formula  symmetry  method  remark  result
MnRh₄  I4/m  PBEsol  not the ground state  ΔEf -0.06 eV atom⁻¹
La2AgMg  Amm2  r2SCAN  -  bulk modulus B0 34 GPa
Co₂MgSc₃  P4/mmm  PBEsol+SOC  -  DOS within ~0.4 eV of EF 0.682 states/eV per atom; maximum atom-resolved spin moment 0.631 μ_B; maximum magnitude of the site-projected orbital moment 0.035 μ_B
AsMgPSn  I2₁2₁2₁  rMS-RPBEl  -  conduction-band effective mass 0.12 m0
Ga₅InN₇Sc  R3m  GW (G₀W₀@r2SCAN)  -  calculated bandgap 2.00 eV
V2MoMn  F-43m  HSE06  -  average volume per atom 12.8 Å3/atom
Pb₂SSnTe₂  P3m1  vdW-DF3-opt2  -  calculated minimum direct energy gap 0.351 eV
BiO₆SbSnSr  R3  MACE-MPA-0 (machine-learned potential)  doubtful: the cell is unstable against strain in DFT  c44 2.99 GPa; ν_VRH 0.363; longitudinal wave velocity of the polycrystalline aggregate 2.582 km s⁻¹; speed of sound (shear waves, polycrystal) 1.199 km s⁻¹; Debye temperature from elastic constants 155.6 K
CdMgP₄Sn₂  I-4  PBEsol  doubtful  static dielectric constant 13.5
SrGeCl6  Fm-3m  HISS  -  bulk modulus B0 25 GPa
Y3Ru2Zn  P4/mmm  PET-OMat-S (machine-learned potential)  -  c44 28.31 GPa; ν_VRH 0.330; longitudinal wave velocity of the polycrystalline aggregate 4.189 km s⁻¹; speed of sound (shear waves, polycrystal) 2.110 km s⁻¹; Debye temperature from elastic constants 255.5 K
Zr2AuAl3  R-3m  LDA  -  DOS within ~0.2 eV of EF 0.737 states/eV per atom